DFT results

* an O vacancy with added 2 H near the interface of amorphous HfO2 on amorphous InGaZn4O7, 0.9 Å into the amorphous InGaZn4O7 from interface 2: r²SCAN (remark: one site in one model; a metastable level in HSE06; the glass itself may hold the carrier; the passivant doesn't stay bonded at the defect; the defect moves or rebonds away from this site; includes a wider rearrangement of the stack; its depth differs with its charge; the same calculation in HSE06 missed its lab check) transition level above valence band of amorphous InGaZn4O7 (+3/+2) 0.29 eV
* H_i point defect near the interface of a-Al2O3 on a-InGaZn4O7, 1.7 Å into the amorphous InGaZn4O7 from interface 2, bonded to 1 O at charge +1, bonded to 2 Zn at charge -1: HSE (remark: one site in one model; a metastable level; the glass itself may hold the carrier; this method missed its lab check) transition level above valence band of amorphous InGaZn4O7 (0/-1) 1.49 eV, transition level below conduction band of amorphous InGaZn4O7 (0/-1) 0.99 eV, transition level above valence band of amorphous Al2O3 (0/-1) 1.63 eV, transition level below conduction band of amorphous Al2O3 (0/-1) 3.80 eV